DFT results

When a ferroelectric o-phase (Pca21) Hf0.5Zr0.5O2 (001) layer between two grounded Mo (110) contacts (8 cation planes thick, ordered alloy, bcc Mo strained to fit the film, abrupt single-domain model, polarization counted from cubic fluorite, with Mg in place of all the outermost cations and 1 O removed for each outermost cation at its top interface, polarized toward the top interface) is calculated with RPBE on r2SCAN+rVV10 geometries (remark: the same calculation in HSE06 missed its lab check; the film became distorted at an interface), the electron injection barrier at the electrode from which the polarization points away is 1.51 eV, the Φ_n (P pointing toward the interface) is 2.20 eV, the Φ_p (P pointing away from the interface) is 2.65 eV and the p-type SBH (polarization into the interface) is 1.96 eV.
We ran LDA on r2SCAN+rVV10 geometries on a shorted capacitor of polar (Pca21) Hf0.5Zr0.5O2 (001) between Ir(001) electrodes (8 cation planes thick, ordered alloy, fcc Ir strained to fit the film, abrupt single-domain model, polarization counted from cubic fluorite) (remark: the same calculation in HSE06 missed its lab check; the electrode is strained by up to 7.4%; an electrode reconstructed) and found that its electron injection barrier at the electrode from which the polarization points away is 1.79 eV, its Φ_n (P pointing toward the interface) is 2.57 eV, its Φ_p (P pointing away from the interface) is 2.19 eV and its p-type SBH (polarization into the interface) is 1.42 eV.
When wurtzite AlN(0001) sandwiched between short-circuited Ru(0001) electrodes (8 cation planes thick, hcp Ru strained to fit the film, abrupt single-domain model, with 1/3 N removed for each outermost cation at its top interface, polarized away from the top interface) is calculated with r2SCAN+rVV10 (remark: the same calculation in HSE06 missed its lab check), the electron injection barrier at the electrode from which the polarization points away is 2.39 eV, the Φ_n (P pointing toward the interface) is 3.17 eV, the Φ_p (P pointing away from the interface) is 2.56 eV and the p-type SBH (polarization into the interface) is 1.77 eV.
We ran LDA on r2SCAN+rVV10 geometries on a short-circuited RuAl(001)/Ga0.67Sc0.33N(0001)/RuAl(001) capacitor with a wurtzite film and Ru-terminated electrodes (8 cation planes thick, ordered alloy with zigzag chains of the rarer cation, CsCl-type RuAl strained to fit the film, single domain) (remark: the same calculation in HSE06 missed its lab check; an interface reacted) and found that its electron injection barrier at the electrode from which the polarization points away is 1.52 eV, its Φ_n (P pointing toward the interface) is 1.00 eV, its Φ_p (P pointing away from the interface) is 1.55 eV and its p-type SBH (polarization into the interface) is 2.07 eV.
We ran RPBE on r2SCAN+rVV10 geometries on a shorted capacitor of polar (Pca21) Hf0.5Zr0.5O2 (001) between Si-ended CoSi2(001) electrodes (8 cation planes thick, ordered alloy, fluorite-type CoSi2 strained to fit the film, abrupt single-domain model, polarization counted from cubic fluorite, with 1/2 O added for each outermost cation at its top interface, polarized toward the top interface) (remark: the same calculation in HSE06 missed its lab check; the electrode is strained by up to 5.1%) and found that its electron injection barrier at the electrode from which the polarization points away is 1.30 eV, its Φ_n (P pointing toward the interface) is 0.93 eV, its Φ_p (P pointing away from the interface) is 2.84 eV and its p-type SBH (polarization into the interface) is 3.20 eV.
When a short-circuited TiN(111)/Al0.67Sc0.33N(0001)/TiN(111) capacitor with a wurtzite film and Ti-terminated electrodes (8 cation planes thick, ordered alloy with zigzag chains of the rarer cation, rock-salt TiN strained to fit the film, abrupt single-domain model, with Al in place of all the outermost cations at its top interface, polarized away from the top interface) is calculated with LDA on r2SCAN+rVV10 geometries (remark: the same calculation in HSE06 missed its lab check; the electrode is strained by up to 5.6%), the electron injection barrier at the electrode from which the polarization points away is 0.46 eV, the Φ_n (P pointing toward the interface) is 1.49 eV, the Φ_p (P pointing away from the interface) is 2.50 eV and the p-type SBH (polarization into the interface) is 1.48 eV.
We ran r2SCAN+rVV10 on a shorted capacitor of polar (Pca21) ZrO2 (001) between Ti-ended TiN(111) electrodes (8 cation planes thick, rock-salt TiN strained to fit the film, abrupt single-domain model, polarization counted from cubic fluorite, with 1 O added for each outermost cation at its top interface, polarized toward the top interface) (remark: the same calculation in HSE06 missed its lab check) and found that its electron injection barrier at the electrode from which the polarization points away is 0.97 eV, its Φ_n (P pointing toward the interface) is 1.17 eV, its Φ_p (P pointing away from the interface) is 3.49 eV and its p-type SBH (polarization into the interface) is 3.29 eV.
When tetragonal (P4mm) PbZr0.5Ti0.5O3(001) sandwiched between short-circuited V(001) electrodes (17 cation planes thick, ending in PbO, ordered alloy, bcc V strained to fit the film, single domain) is calculated with LDA on r2SCAN+rVV10 geometries (remark: the same calculation in HSE06 missed its lab check; the electrode is strained by up to 5.3%; an interface reacted), the electron injection barrier at the electrode from which the polarization points away is 0.68 eV, the Φ_n (P pointing toward the interface) is 0.36 eV, the Φ_p (P pointing away from the interface) is 1.66 eV and the p-type SBH (polarization into the interface) is 1.98 eV.
When a short-circuited VN(111)/Zn0.67Mg0.33O(0001)/VN(111) capacitor with a wurtzite film and N-terminated electrodes (8 cation planes thick, ordered alloy with zigzag chains of the rarer cation, rock-salt VN strained to fit the film, abrupt single-domain model) is calculated with spin-polarized r2SCAN+rVV10 on geometries relaxed without spin (remark: the same calculation in HSE06 missed its lab check; an electrode reconstructed), the electron injection barrier at the electrode from which the polarization points away is 0.38 eV, the Φ_n (P pointing toward the interface) is 0.92 eV, the Φ_p (P pointing away from the interface) is 1.76 eV and the p-type SBH (polarization into the interface) is 1.22 eV.
When (001)-oriented polar orthorhombic Hf0.5Zr0.5O2 (space group Pca2_1) between short-circuited titanium-terminated TiN(111) electrodes (8 cation planes thick, ordered alloy, rock-salt TiN strained to fit the film, abrupt single-domain model, polarization counted from cubic fluorite, with Al in place of the metal of the electrode's first plane at its top interface, polarized away from the top interface) is calculated with LDA on r2SCAN+rVV10 geometries (remark: the same calculation in HSE06 missed its lab check; the film became distorted at an interface), the electron injection barrier at the electrode from which the polarization points away is 0.61 eV, the Φ_n (P pointing toward the interface) is 0.30 eV, the Φ_p (P pointing away from the interface) is 3.34 eV and the p-type SBH (polarization into the interface) is 3.66 eV.
When (001)-oriented polar orthorhombic ZrO2 (space group Pca2_1) between short-circuited nitrogen-terminated ZrN(111) electrodes (8 cation planes thick, rock-salt ZrN strained to fit the film, single domain, polarization counted from cubic fluorite) is calculated with LDA on r2SCAN+rVV10 geometries (remark: the same calculation in HSE06 missed its lab check; the electrode is strained by up to 6.2%; an electrode reconstructed; an interface reacted), the electron injection barrier at the electrode from which the polarization points away is 1.84 eV, the Φ_n (P pointing toward the interface) is 1.25 eV, the Φ_p (P pointing away from the interface) is 2.03 eV and the p-type SBH (polarization into the interface) is 2.61 eV.
When a ferroelectric o-phase (Pca21) ZrO2 (001) layer between two grounded Mo (110) contacts (8 cation planes thick, bcc Mo strained to fit the film, abrupt single-domain model, polarization counted from cubic fluorite, with 1/2 O added and 1/2 H added for each outermost cation at its top interface, polarized away from the top interface) is calculated with RPBE on r2SCAN+rVV10 geometries (remark: the same calculation in HSE06 missed its lab check), the electron injection barrier at the electrode from which the polarization points away is 1.07 eV, the Φ_n (P pointing toward the interface) is 1.21 eV, the Φ_p (P pointing away from the interface) is 2.87 eV and the p-type SBH (polarization into the interface) is 2.73 eV.
When tetragonal (P4mm) BaTiO3(001) sandwiched between short-circuited Pt(001) electrodes (17 cation planes thick, ending in BaO, at -3% biaxial strain, fcc Pt strained to fit the film, abrupt single-domain model) is calculated with PBEsol on r2SCAN+rVV10 geometries (remark: the same calculation in HSE06 missed its lab check), the electron injection barrier at the electrode from which the polarization points away is 0.36 eV, the Φ_n (P pointing toward the interface) is 0.65 eV, the Φ_p (P pointing away from the interface) is 1.53 eV and the p-type SBH (polarization into the interface) is 1.24 eV.
When a w-Al0.67Sc0.33N(0001) capacitor (Mo(110) electrodes, shorted, V = 0) (8 cation planes thick, ordered alloy with zigzag chains of the rarer cation, at +2% biaxial strain, bcc Mo strained to fit the film, abrupt single-domain model) is calculated with RPBE on r2SCAN+rVV10 geometries (remark: the same calculation in HSE06 missed its lab check; the electrode is strained by up to 5.7%), the electron injection barrier at the electrode from which the polarization points away is 0.65 eV, the Φ_n (P pointing toward the interface) is 0.88 eV, the Φ_p (P pointing away from the interface) is 1.86 eV and the p-type SBH (polarization into the interface) is 1.63 eV.
We ran TASK on r2SCAN+rVV10 geometries on a shorted capacitor of polar (Pca21) Hf0.5Zr0.5O2 (001) between Ti(0001) electrodes (8 cation planes thick, ordered alloy, hcp Ti strained to fit the film, abrupt single-domain model, polarization counted from cubic fluorite) (remark: the same calculation in HSE06 missed its lab check; the film became distorted at an interface) and found that its electron injection barrier at the electrode from which the polarization points away is 1.12 eV, its Φ_n (P pointing toward the interface) is 0.58 eV, its Φ_p (P pointing away from the interface) is 4.19 eV and its p-type SBH (polarization into the interface) is 4.73 eV.
When a w-Al0.67Sc0.33N(0001) capacitor (Ni(111) electrodes, shorted, V = 0) (8 cation planes thick, ordered alloy with zigzag chains of the rarer cation, fcc Ni strained to fit the film, abrupt single-domain model) is calculated with PBEsol with a finer k-mesh on r2SCAN+rVV10 geometries (remark: the same calculation in HSE06 missed its lab check), the electron injection barrier at the electrode from which the polarization points away is 1.28 eV, the Φ_n (P pointing toward the interface) is 1.39 eV, the Φ_p (P pointing away from the interface) is 1.53 eV and the p-type SBH (polarization into the interface) is 1.41 eV.
When a shorted capacitor of polar (Pca21) Hf0.5Zr0.5O2 (111) between Ru(0001) electrodes (6 cation planes thick, ordered alloy, hcp Ru strained to fit the film, abrupt single-domain model, polarization counted from cubic fluorite, with Ge in place of all the outermost cations at its top interface, polarized toward the top interface) is calculated with r2SCAN+rVV10 (remark: the same calculation in HSE06 missed its lab check; the film became distorted at an interface), the electron injection barrier at the electrode from which the polarization points away is 1.82 eV, the Φ_n (P pointing toward the interface) is 2.30 eV, the Φ_p (P pointing away from the interface) is 2.75 eV and the p-type SBH (polarization into the interface) is 2.27 eV.
When a shorted capacitor of wurtzite AlN (0001) between Pt(111) electrodes (8 cation planes thick, fcc Pt strained to fit the film, single domain, with 1/3 F added for each outermost cation at its top interface, polarized away from the top interface) is calculated with PBEsol on r2SCAN+rVV10 geometries (remark: the same calculation in HSE06 missed its lab check; an interface reacted), the electron injection barrier at the electrode from which the polarization points away is 2.59 eV, the Φ_n (P pointing toward the interface) is 3.01 eV, the Φ_p (P pointing away from the interface) is 1.65 eV and the p-type SBH (polarization into the interface) is 1.22 eV.
We ran PBEsol with a finer k-mesh on r2SCAN+rVV10 geometries on a shorted capacitor with tetragonal (P42/nmc) Hf0.5Zr0.5O2(100) meeting the terminal Ta plane of TaN(111) at both interfaces (8 cation planes thick, ordered alloy, clamped to the polar phase's lattice, pseudocubic indices, fourfold axis in the plane along the polar phase's long axis, rock-salt TaN strained to fit the film, abrupt single-domain model) (remark: the same calculation in HSE06 missed its lab check; some inner layers became distorted; an electrode reconstructed; rough, as the potential in the film isn't linear) and found that its average electron Schottky barrier of the top and bottom interfaces is 0.40 eV and its hole injection barrier averaged over the top and bottom electrodes is 3.72 eV.
When a short-circuited TiN(111)/AlN(0001)/TiN(111) capacitor with a wurtzite film and Ti-terminated electrodes (8 cation planes thick, rock-salt TiN strained to fit the film, abrupt single-domain model, with 1/3 N removed for each outermost cation at its top interface, polarized away from the top interface) is calculated with TASK on r2SCAN+rVV10 geometries (remark: the same calculation in HSE06 missed its lab check), the electron injection barrier at the electrode from which the polarization points away is 1.84 eV, the Φ_n (P pointing toward the interface) is 3.25 eV, the Φ_p (P pointing away from the interface) is 4.21 eV and the p-type SBH (polarization into the interface) is 2.79 eV.
We ran TASK on r2SCAN+rVV10 geometries on (001)-oriented polar orthorhombic Hf0.5Zr0.5O2 (space group Pca2_1) between short-circuited oxygen-terminated IrO2(100) electrodes (8 cation planes thick, ordered alloy, rutile IrO2 strained to fit the film, abrupt single-domain model, polarization counted from cubic fluorite, with 1/2 O removed and 1/2 F added for each outermost cation at its top interface, polarized away from the top interface) (remark: the same calculation in HSE06 missed its lab check) and found that its electron injection barrier at the electrode from which the polarization points away is 3.40 eV, its Φ_n (P pointing toward the interface) is 2.04 eV, its Φ_p (P pointing away from the interface) is 1.92 eV and its p-type SBH (polarization into the interface) is 3.27 eV.
We ran HSE06 band edges on the r2SCAN+rVV10 line-up on a shorted capacitor of tetragonal (P4mm) PbZr0.5Ti0.5O3 (001) between Ag(001) electrodes (16 cation planes thick, ending in (Zr,Ti)O2 below and PbO above, ordered alloy, fcc Ag strained to fit the film, single domain, polarized toward the top interface) (remark: this method missed its lab check; sensitive to the k-mesh) and found that its electron injection barrier at the electrode from which the polarization points away is 2.26 eV, its Φ_n (P pointing toward the interface) is 1.51 eV, its Φ_p (P pointing away from the interface) is 1.28 eV and its p-type SBH (polarization into the interface) is 2.03 eV.